Simulation summary

## Zr2IrAl3 (space group P63/mmc)
DFT-PBEsol results
volume: 17 A^3/atom